Simulation summary

Crystal & Space group & Case & Theory & Theoretical bandgap energy [eV] \\
\hline
Ac$_{2}$SeH$_{4}$ & No. 166 & with the lattice vectors of Ac$_{2}$SH$_{4}$ & DSH & 3.94 \\